When Li4MgTeO6 [C2] is calculated with DFT-r2SCAN, the mean Bader charge on lithium atoms is 0.90 e, the mean Bader charge on magnesium atoms is 1.75 e, the mean Bader charge on tellurium atoms is 3.38 e and the mean Bader charge on oxygen atoms is -1.46 e.

We ran r2SCAN+rVV10 on ZnMn2Te4 [Fd-3m] and found that its mean Bader charge on zinc atoms is 0.56 e, its mean Bader charge on manganese atoms is 0.97 e and its mean Bader charge on tellurium atoms is -0.62 e.

We ran r2SCAN+U on vanadium sesquioxide (V2O3) [Iba2] and found that its a-axis electron effective mass is 2.4 mₑ, its effective electron mass in the c direction is 2.5 mₑ and its electron effective mass along [010] is 2.8 mₑ.

When Cd(VO)2(PO4)2 [Fdd2] is calculated with r2SCAN+U shifted to the HSE06 gap, the refractive index at 589 nm for light polarized along a is 2.09, the refractive index along the b axis at 589 nm is 1.90 and the c-axis refractive index at 589 nm is 1.99.

When Ra2MnCl6 [P2_1/c] is calculated with DFT-HSE06, the computed minimum vertical gap between the valence and conduction bands is 5.29 eV and the computed band gap including spin-orbit coupling is 5.28 eV.

We ran DFT-r2SCAN on Zr3Te [I-4] and found that its mean Bader charge on zirconium atoms is 0.58 e and its mean Bader charge on tellurium atoms is -1.75 e.

When GdRuO3 perovskite is calculated with DFT-HSE06, the computed VBM–CBM gap is 1.72 eV.

When Th7Pt3 [P6_3mc] is calculated with DFT-r2SCAN, the thorium 6d density of states at the Fermi energy per eV per thorium atom is 0.98, the thorium 5f density of states at the Fermi energy per eV per thorium atom is 0.33 and the platinum 5d density of states at the Fermi energy per eV per platinum atom is 0.14.

We ran DFT-r2SCAN on LaScIn2 [P4/mmm] and found that its bulk modulus B0 is 58 GPa.

When RaCeAgSe3 [Cmcm] is calculated with r2SCAN+rVV10, the net magnetic moment μ is 0.00 μB/atom.

When C18H13ClN2O2 [P-1] is calculated with r2SCAN+rVV10, the effective electron mass at 12° to the [1−1−1] direction is 1.6 mₑ, the effective electron mass at 10° to the [11−1] direction is 3.1 mₑ and the effective electron mass at 16° to the [101] direction is 5.7 mₑ.

We ran DFT-r2SCAN on LaMg4In2 [P4_2/mnm] and found that its reflectance trough wavelength is 400 nm and its reflectance R(λ_dip) is 57 %.